Task: estimate the r2SCAN result for GdLaCl6 in R3, no. 146.
Answer: bulk modulus 8 GPa

Q: What does r2SCAN give for the (010) face of MgMoO4 (magnesium molybdate) in P-1, no. 2?
A: The surface energy is 0.3 J/m2.

Task: estimate the r²SCAN+D4 result for SbAsOSeS in P21/c, no. 14.
Answer: bulk modulus 17 GPa

Task: estimate the r²SCAN+rVV10 result for Sc2BaSe4 in Pnma, no. 62.
Answer: calculated band gap 1.3 eV